Simulation summary

Calculations on hexagonal CoSn<sub>8</sub> (P-62m) with r²SCAN yield an electrons per atom (filled shells, Co 3d) of 8.1, a band centre from the Fermi level (filled shells, Co 3d) of -1.49 eV, an electrons per atom (filled shells, Sn 5s) of 1.6, a band centre from the Fermi level (filled shells, Sn 5s) of -6.67 eV, an electrons per atom (filled shells, Sn 5p) of 2.4 and a band centre from the Fermi level (filled shells, Sn 5p) of -3.39 eV.
With r²SCAN+rVV10, we obtain for La2AuGaSe5 (Cmc21) a mean Bader basin volume (La) of 21.6 Å³, a mean Bader basin volume (Au) of 23.8 Å³, a mean Bader basin volume (Ga) of 13.6 Å³ and a mean Bader basin volume (Se) of 29.1 Å³.
With r²SCAN+rVV10, we obtain for NH4Al(BH4)4 (Fddd) a bulk modulus of 12 GPa.
Calculations on monoclinic Mg<sub>5</sub>Zn (Cm) with r²SCAN yield a mean Bader basin volume (Mg) of 12.8 Å³ and a mean Bader basin volume (Zn) of 38.3 Å³.